Computed values

We ran r²SCAN on rock salt baria and found that its compression modulus is 76 GPa. Measurements on BaO (Fm-3m) find a bulk modulus of 66.2 GPa (6-coordinated).